rhombohedral Bi2RuFeO6 [R3, no. 146], (0001) biaxial strain, ε_∥ = +2.4%, ε_⊥ = 0 by MACE-MPA-0 (machine-learned potential) (remark: not the ground state) -> strain energy 3.528 meV per atom, average in-plane normal stress (+ tensile, − compressive) 3.915 GPa
NaNbCl6, sheet, +3% biaxial strain in its plane by PBEsol (remark: doubtful) -> strain energy 1.829 meV per atom
monoclinic ZrTi2PdSi4 [Pm, no. 6], ε_[010] = +1.5%, uniaxial by PBEsol -> strain energy 1.556 meV per atom, axial stress under uniaxial loading (tensile positive) 2.151 GPa
orthorhombic HfZr2TiO8 [C222, no. 21], +3.6% isotropic strain within the (001) plane by SevenNet-0 (machine-learned potential) -> strain energy 19.62 meV per atom, average in-plane normal stress (+ tensile, − compressive) 6.318 GPa
monoclinic CdHg2Zn3O6 [Cm, no. 8], (100) biaxial strain, ε_∥ = +3%, ε_⊥ = 0 by PET-OMat-S (machine-learned potential) -> strain energy 15.39 meV per atom, average in-plane normal stress (+ tensile, − compressive) 5.208 GPa
trigonal In3P2As [P3m1, no. 156], (0001) biaxial strain, ε_∥ = +1.5%, ε_⊥ = 0 by GFN1-xTB (tight binding) -> strain energy 5.253 meV per atom, average in-plane normal stress (+ tensile, − compressive) 2.003 GPa
Ag2CuO3 [C2/c], +1.5% uniaxial strain along [100] by MACE-MPA-0 (machine-learned potential) -> strain energy 0.552 meV per atom, axial stress under uniaxial loading (tensile positive) 0.877 GPa
trigonal Ge2PbC3 [P3m1, no. 156], ε_[0001] = -1.5%, uniaxial by MACE-MPA-0 (machine-learned potential) (remark: doubtful: it relaxed to a cell whose proportions differ from the given one's by over 8%) -> strain energy 1.168 meV per atom, axial stress under uniaxial loading (tensile positive) -1.718 GPa
R8 Si, -1% isotropic strain within the (0001) plane by SCC-DFTB (tight binding) -> strain energy 2.401 meV per atom, average in-plane normal stress (+ tensile, − compressive) -2.128 GPa
orthorhombic Nb2WMoSe8 [Imm2, no. 44], +2% isotropic strain within the (010) plane by PBE+D3(BJ) -> strain energy 9.765 meV per atom, average in-plane normal stress (+ tensile, − compressive) 3.848 GPa
W2Co2CuAl3 [Pmmm], +1.5% biaxial strain in the (100) plane by EAM (force field) (remark: doubtful: it relaxed to a cell whose proportions differ from the given one's by over 8%) -> strain energy 1.792 meV per atom, average in-plane normal stress (+ tensile, − compressive) 1.164 GPa
TiMoSi4 [F222], -2% uniaxial strain along [100] by MACE-MPA-0 (machine-learned potential) -> strain energy 5.669 meV per atom, axial stress under uniaxial loading (tensile positive) -6.760 GPa
Cd3HgTe4 [Pm], +3% uniaxial strain along [010] by Stillinger-Weber (force field) -> strain energy 4.580 meV per atom, axial stress under uniaxial loading (tensile positive) 1.443 GPa
orthorhombic BaSnO3 [Imma, no. 74], ε_[001] = -0.8%, uniaxial by PET-MAD-S 1.6+D3(BJ) (machine-learned potential) (remark: doubtful) -> strain energy 0.755 meV per atom, axial stress under uniaxial loading (tensile positive) -2.137 GPa
MgCdCl4, sheet, +0.75% biaxial strain in its plane by PBEsol -> strain energy 0.331 meV per atom, average in-plane stress σ_2D (+ tensile, − compressive) 0.323 N/m
As4P3I3, freestanding sheet, isotropic in-plane strain of +2% by PBE -> strain energy 2.926 meV per atom, average in-plane stress σ_2D (+ tensile, − compressive) 0.695 N/m
wurtzite CuI, [0001] axis strained by +3%, remaining dimensions unchanged by AM05 -> strain energy 4.954 meV per atom
BaSrZr2O6 [P4/mmm], +1.5% biaxial strain in the (001) plane, other dimensions held by rigid-ion Morse (force field) -> strain energy 8.921 meV per atom, average in-plane normal stress (+ tensile, − compressive) 6.245 GPa
tetragonal InNaO [P4/mmm, no. 123], +2.25% isotropic strain within the (110) plane by PET-MAD-S 1.6 (machine-learned potential) -> strain energy 8.513 meV per atom, average in-plane normal stress (+ tensile, − compressive) 3.507 GPa
TiNb2MoN4 [P3m1], +1% biaxial strain in the (11-20) plane, other dimensions held by PET-MAD-S 1.6 (machine-learned potential) -> strain energy 4.143 meV per atom, average in-plane normal stress (+ tensile, − compressive) 6.263 GPa
orthorhombic Cs2SnBr3I3 [Fmm2, no. 42], sheared by +3% between the [001] and [010] axes by PBEsol -> strain energy 0.758 meV per atom, shear stress σ_s 0.207 GPa
gamma-InSe [R3m], +1% biaxial strain in the (0001) plane by PBE+D3(BJ) -> strain energy 1.321 meV per atom, average in-plane normal stress (+ tensile, − compressive) 0.717 GPa
CaZn2P2 [P-3m1], -3% uniaxial strain along [0001], other dimensions held by PBEsol -> strain energy 7.356 meV per atom, axial stress under uniaxial loading (tensile positive) -4.128 GPa
hexagonal HfCo6Ge6 [P6/mmm, no. 191], [11-20] axis strained by +2%, remaining dimensions unchanged by PET-OMat-S (machine-learned potential) -> strain energy 4.430 meV per atom, axial stress under uniaxial loading (tensile positive) 5.237 GPa
SnS2, freestanding sheet, isotropic in-plane strain of +3% by LDA -> strain energy 18.52 meV per atom, average in-plane stress σ_2D (+ tensile, − compressive) 2.511 N/m
tetragonal Au3Cu2Ag3 [P-4m2, no. 115], (001) biaxial strain, ε_∥ = +3%, ε_⊥ = 0 by MACE-MPA-0 (machine-learned potential) -> strain energy 18.89 meV per atom, average in-plane normal stress (+ tensile, − compressive) 5.547 GPa
hexagonal WMoS4 [P-6m2, no. 187], +1.2% isotropic strain within the (0001) plane by MACE-MPA-0+D3(BJ) (machine-learned potential) -> strain energy 5.265 meV per atom, average in-plane normal stress (+ tensile, − compressive) 3.825 GPa
NaLaZr2O6 [Imm2], +3.6% biaxial strain in the (001) plane, other dimensions held by SevenNet-0 (machine-learned potential) -> strain energy 32.01 meV per atom, average in-plane normal stress (+ tensile, − compressive) 9.561 GPa
InAl2P3 [P3m1], -1.2% biaxial strain in the (0001) plane by GFN1-xTB (tight binding) -> strain energy 2.910 meV per atom, average in-plane normal stress (+ tensile, − compressive) -1.704 GPa
tetragonal Y2Sc2InN5 [I4mm, no. 107], -2% isotropic strain within the (001) plane by PBE -> strain energy 10.00 meV per atom, average in-plane normal stress (+ tensile, − compressive) -6.065 GPa
GeSb2Te4, sheet, +1.5% biaxial strain in its plane by PBE -> strain energy 2.907 meV per atom, average in-plane stress σ_2D (+ tensile, − compressive) 1.515 N/m
tetragonal ScInAl2N4 [I-4, no. 82], -2% isotropic strain within the (001) plane by PBEsol -> strain energy 5.794 meV per atom, average in-plane normal stress (+ tensile, − compressive) -3.767 GPa